Simulation summary

MgO [Fm-3m], P on Mg's site, charge +1, no free-carrier scattering; PBEsol (partly with r²SCAN force constants) + T-matrix and Boltzmann transport (remark: the same calculation in r2SCAN missed its lab check on dopants that give free carriers; the defect's scattering is probably a little low); threshold defect concentration (lowering the lattice thermal conductivity at 300 K by 10%) 2.9e+19 cm⁻³; threshold defect concentration (lowering the lattice thermal conductivity at 300 K by 50%) 5e+20 cm⁻³
amorphous In-Zn oxide (In:Zn = 1:3), O atom (bonded to 3 In and 1 Zn at 1.99 to 2.38 Å), defect-free, quenched sample 2; HSE06 on r²SCAN geometries (remark: such values missed their lab check; a learned potential made the glass); quadrupole coupling C_Q of ¹⁷O 1.61 MHz
cubic diamond (C), substitutional Hg impurity, net spin 1 μB at charge -1 and 0 μB at charge -2; HISS (remark: this method missed its lab check); transition level above valence band (-1/-2) 4.14 eV; transition level below conduction band (-1/-2) 1.87 eV
pair of neutral Mo and Cs atoms in vacuum, lowest electronic state found, head-on collision, by centre-of-mass energy; scalar-relativistic Hartree-Fock (remark: not checked against measurements); distance of closest approach (at 1 eV) 2.884 Å; distance of closest approach (at 3 eV) 2.398 Å; distance of closest approach (at 10 eV) 1.944 Å; distance of closest approach (at 30 eV) 1.609 Å; distance of closest approach (at 100 eV) 1.278 Å; distance of closest approach (at 300 eV) 0.990 Å
non-crystalline MgSiO3, reaction Si-O + NH3 → Si-NH2 + H-O of one molecule with one Si-O bond, at one 1.62 Å bond picked as typical, with the attacked Si bonded to 4 O, and the leaving O to 1 Si and 3 Mg at angles of 80°, 128° and 139° to the bond, at the transition state; r²SCAN+rVV10 (remark: a learned potential made the glass; other bonds change too; the highest of 3 saddles); Bader charge of the attacked Si 3.20 e; Bader charge of the leaving O -1.55 e; Bader charge of the molecule's N -1.53 e; Bader charge of the transferred H 0.64 e
a-InGaZnO4 model prepared by cooling at 270 K/ps, O atom (bonded to 1 In and 2 Ga; to 1 In, 2 Ga and 1 Zn without the defect; 3.32 Å from the defect) at an O vacancy holding one H (charge -1; as H on metal; the missing O was bonded to 1 In, 1 Ga and 2 Zn; nearest metals Ga at 1.9 Å, In at 2.2 Å, Zn at 2.2 Å, Zn at 2.7 Å and Zn at 3.6 Å); HSE06 on r²SCAN geometries (remark: such values missed their lab check; a learned potential made the glass; it may ionize in a larger cell; metals trap two of the electrons, and in HSE06 such forms are almost never as stable as charge +1); quadrupole coupling C_Q of ¹⁷O 3.78 MHz
α-cristobalite SiO2(101) with 4.9 single silanols per nm², reaction O-MoOCl3* + NH3 → O-MoOCl2(NH2)* + HCl (co-reactant's ligand exchange; following O-H* + MoOCl4 → O-MoOCl3* + HCl; the grafted Mo is bonded to one O of the surface), 1.63 nm² cell; HSE06-D3(BJ)//r²SCAN+rVV10 (remark: not checked against measurements); adsorption energy before reaction (negative if bound) -1.08 eV; reaction energy (from the separated reactants to the separated products) 0.64 eV; reaction energy (from the separated reactants to the separated products, at the best site found) 0.24 eV
an isolated pair of neutral Na and Au atoms, lowest electronic state found, relative to the separate atoms; scalar-relativistic ωB97M-V (remark: not checked against measurements); interaction energy (0.6 Å apart) 723.5 eV; interaction energy (0.7 Å apart) 426.3 eV; interaction energy (0.8 Å apart) 261.6 eV; interaction energy (0.9 Å apart) 165.1 eV; interaction energy (1 Å apart) 106.2 eV; interaction energy (1.1 Å apart) 68.92 eV
reaction Zr(CH3)* → Zr(CH2)* + H* on Si-terminated ZrSi2(021) (axes c < a < b); r²SCAN+rVV10//rev-vdW-DF2 (remark: this method puts whole depositions too far uphill); reaction energy (each species adsorbed separately) -0.18 eV
clean Si(001)-2×1, reaction PH3(g) → PH2* + H* (dissociative adsorption; PH2 goes to the Si atom and H to the C atom) at the two atoms of one dimer (bare Si and bare C), 2.36 nm² cell; transition-state theory on RPBE//r²SCAN+rVV10 (remark: r2SCAN+rVV10 missed its lab check on barriers; the adsorbed state is at another site); log10 of the rate constant of crossing the barrier in s⁻¹ (from the adsorbed state, 400 °C) 6.0; log10 of the rate constant of crossing the barrier in s⁻¹ (from the adsorbed state, 600 °C) 7.5; log10 of the rate constant of crossing the barrier in s⁻¹ (from the adsorbed state, 800 °C) 8.5; log10 of the rate constant of crossing the barrier in s⁻¹ (from the adsorbed state, 1000 °C) 9.1
Si vacancy defect on the CrB-type ZrSi(111) surface terminated by both Si and Zr atoms, ideal cut, lowest-energy termination; RPBE (remark: the same calculation in r2SCAN missed its lab check on pure metals' adatoms); migration barrier (along [1-10]) 2.92 eV; activation energy of diffusion, formation plus migration (along [1-10], stoichiometric crystal at 300 °C) 4.95 eV; migration barrier (across [1-10]) 3.08 eV; activation energy of diffusion, formation plus migration (across [1-10], stoichiometric crystal at 300 °C) 5.11 eV
trigonal Pt-Al compound Pt2Al3 [P-3m1], Al-on-Pt antisite defect; r2SCAN; relaxation volume (135-site supercell) 4.7 Å³; Bader charge of the antisite Al atom 0.43 e
fluorinated In2O3(111) surface of the bixbyite phase at a F coverage of 3.4 nm⁻², reaction In* + 3 F* + HCOOH(g) → In vacancy + InF2(HCOO)(g) + HF(g) at a top In atom (originally bonded to 3 O and 3 F), 1.78 nm² cell; ωB97M-V//r²SCAN+rVV10 (remark: r2SCAN+rVV10 missed its lab check on which materials etch); overall reaction energy per atom removed 6.06 eV
bimolecular abstraction CuCl + CH3 → Cu + CH3Cl in the gas phase; ωB97X-D3(BJ); Cu-Cl distance (reacting bond in the first reactant) 2.08 Å; Cu-Cl Mayer bond order (reacting bond in the first reactant) 0.94; Hirshfeld charge on the Cu in the first reactant 0.42 e
a-Si3N4 surface bearing 4.3 NH2 groups and 4.3 NH groups per nm², reaction N-[C3H7Cl2Si]* + MoCl5 → N-MoCl4* + [C3H7Cl2Si]Cl at a full inhibitor layer of trichloro(propyl)silane (bound by Si(nPr)Cl3 + H* → SiC3H7Cl2* + HCl; 2.6 per nm²), less one molecule per cell,, 1.16 nm² cell, gas at 10 Pa; transition-state theory on HSE06-D3(BJ)//r²SCAN+rVV10 (remark: not checked against measurements; from a constrained structure, not a true saddle; its edge-sharing tetrahedra may be unusually reactive; one patch of a glass that a learned potential made; the slab has a lower form; with estimated vibrations); log10 of the rate constant of the reaction from the adsorbed state in s⁻¹ (400 °C) -7.0
the gas-phase reaction Rh(allyl)(chd) → Rh(allyl) + chd, chd: 1,3-cyclohexadiene; ωB97M-V//PBE0-D3(BJ) (remark: not checked against measurements); bond dissociation enthalpy at 298 K 229.2 kJ/mol; Gibbs energy of reaction at 298 K and 1 bar 173 kJ/mol; Gibbs energy of reaction at 500 K and 1 bar 134 kJ/mol; Gibbs energy of reaction at 700 K and 1 bar 95 kJ/mol